LiGeNbO₅ (Pnma, no. 62) was studied in PBE (remark: doubtful), where its hole mass (harmonic mean over directions) equals 2.529 m_e.

NbTaLi₂O₆ (C2, no. 5) (+1% [010] uniaxial strain) was studied in PBEsol, where its hole mass (harmonic mean over directions) equals 1.415 m_e, its energy relative to the unstrained cell equals 0.456 meV/atom and its uniaxial stress, positive in tension equals 1.628 GPa.

Within r2SCAN, MgZnO2 (Pmmn) (+1.2% uniaxial strain along [001]) is found to have a hole mass (harmonic mean over directions) of 1.343 m_e, an energy relative to the unstrained cell of 1.085 meV/atom and a uniaxial stress, positive in tension of 3.092 GPa.

Within PBE, TiZrCa₂O₆ (P4mm, no. 99) (remark: doubtful) is found to have a hole mass (harmonic mean over directions) of 1.527 m_e.

Mg₂GeSiN₄ (P2₁, no. 4) was studied in r2SCAN+rVV10, where its hole mass (harmonic mean over directions) equals 1.601 m_e.

ordered Sc₀.₅Ga₀.₅N (P3m1, no. 156) was studied in PW91, where its hole mass (harmonic mean over directions) equals 0.660 m_e.

GaScY₆N₈ (C2/m, no. 12) was studied in PBEsol (remark: doubtful: the gap is so narrow that the bands may be inverted), where its hole mass (harmonic mean over directions) equals 0.411 m_e.

GaInSc₂Y₄N₈ (Cm, no. 8) ((001) biaxial strain, ε = -1.2%) was studied in r2SCAN, where its hole mass (harmonic mean over directions) equals 0.650 m_e.

Within PBEsol+U, Mg₄EuSrSb₄ (P2/m, no. 10) is found to have a hole mass (harmonic mean over directions) of 0.198 m_e and a largest spin moment on one atom of 6.752 μB.

An isolated sheet of SnZrS₄ (uniaxial ΔL/L0 = +2% along the in-plane direction orthogonal to a shortest lattice vector) was studied in PBE (remark: doubtful: the gap is so narrow that the bands may be inverted), where its hole mass (harmonic mean over directions) equals 0.346 m_e.

Within PBEsol, InYSc₂O₆ (R3, no. 146) ((0001) biaxial strain, ε = +1.5%) is found to have a hole mass (harmonic mean over directions) of 1.511 m_e.

Within PBEsol+D3(BJ), silica (SiO₂) (C2/c, no. 15) (-3% [010] uniaxial strain) (remark: doubtful) is found to have a hole mass (harmonic mean over directions) of 2.866 m_e.

rutile zinc fluoride ((001) biaxial strain, ε = +1.6%) was studied in PBE (remark: doubtful), where its hole mass (harmonic mean over directions) equals 1.711 m_e.

Within PBE, Na5AuO2S (P4/mmm) (-0.8% biaxial strain in the (001) plane) is found to have a hole mass (harmonic mean over directions) of 1.488 m_e, an energy relative to the unstrained cell of 0.701 meV/atom and a mean in-plane stress, positive in tension of -0.581 GPa.

ordered Zr₀.₅Ti₀.₅S₂ (P4/nbm, no. 125) was studied in PBEsol (remark: doubtful: the gap is so narrow that the bands may be inverted), where its hole mass (harmonic mean over directions) equals 1.165 m_e.

Within GLLB-SC, IrLiCs₂C₆N₆ (Fm-3m, no. 225) is found to have a hole mass (harmonic mean over directions) of 2.413 m_e.

Within PBE, AlSc₂InN₄ (P3m1, no. 156) is found to have a hole mass (harmonic mean over directions) of 0.806 m_e, a shear modulus (Hill average) of 55.71 GPa, a Young's modulus (Hill average) of 148.0 GPa, an elastic constant C11 of 226.1 GPa and an elastic constant C12 of 110.5 GPa.

Within r2SCAN+D3(BJ), Al₂B₂N₃P (P-6m2, no. 187) is found to have a hole mass (harmonic mean over directions) of 0.256 m_e.

cubic hafnium oxide was studied in PBEsol, where its hole mass (harmonic mean over directions) equals 0.706 m_e.

Hf₂ZrBa₃O₉ (P4/mmm, no. 123) ((001) biaxial strain, ε = -0.5%) was studied in PBE (remark: doubtful), where its hole mass (harmonic mean over directions) equals 1.181 m_e.

InCuCl₄ (C2/m, no. 12) was studied in PBE+D3(BJ) (remark: doubtful), where its hole mass (harmonic mean over directions) equals 3.381 m_e.

Within revPBE, Y2Sc2InN5 (Cm) is found to have a hole mass (harmonic mean over directions) of 0.459 m_e.

Within LDA, Ga₂In₃P₃As₂ (Imm2, no. 44) ((010) biaxial strain, ε = +1.5%) (remark: doubtful: the gap is so narrow that the bands may be inverted) is found to have a hole mass (harmonic mean over directions) of 0.065 m_e.

ordered Zr₀.₂₅Ti₀.₇₅O₂ (Cmmm, no. 65) was studied in r2SCAN+D3(BJ)-ATM, where its hole mass (harmonic mean over directions) equals 2.307 m_e.

Within PBE+D3(BJ), MgSnO₂ (P4mm, no. 99) (remark: doubtful) is found to have a hole mass (harmonic mean over directions) of 1.686 m_e.

Within r2SCAN, Na3V6N11 (P4bm) (-2% uniaxial strain along [100]) is found to have a hole mass (harmonic mean over directions) of 1.666 m_e, an energy relative to the unstrained cell of 1.316 meV/atom and a uniaxial stress, positive in tension of -1.490 GPa.

SnGeSiN₄ (Pm, no. 6) ((100) biaxial strain, ε∥ = -3.6%, ε⊥ = 0) was studied in PBE (remark: doubtful), where its hole mass (harmonic mean over directions) equals 2.356 m_e.

Within PBE, ordered In₀.₅Ga₀.₅P (P3m1, no. 156) (pressure: 6 GPa) is found to have a hole mass (harmonic mean over directions) of 0.241 m_e.

Within r2SCAN, Ag5PS4Cl2 (Amm2) (+2% uniaxial strain along [001]) is found to have a hole mass (harmonic mean over directions) of 1.286 m_e.

Within PBEsol, KYZr2O6 (P4/mmm) (remark: doubtful) is found to have a hole mass (harmonic mean over directions) of 1.299 m_e.

Within GLLB-SC, Sn3HfF10 (Pmmm) (remark: doubtful) is found to have a hole mass (harmonic mean over directions) of 2.442 m_e.

Within PBEsol, Zr₄Zn₃SnO₁₂ (Im-3, no. 204) is found to have a hole mass (harmonic mean over directions) of 4.787 m_e, a shear modulus (Hill average) of 77.76 GPa, a Young's modulus (Hill average) of 206.0 GPa, an elastic constant C11 of 338.7 GPa and an elastic constant C12 of 123.8 GPa.